Calculated properties

Sc$_{2}$TiTe$_{4}$ (space group Cmmm) by PBEsol => lowest optical phonon at the zone centre (negative if imaginary) 37.46 cm⁻¹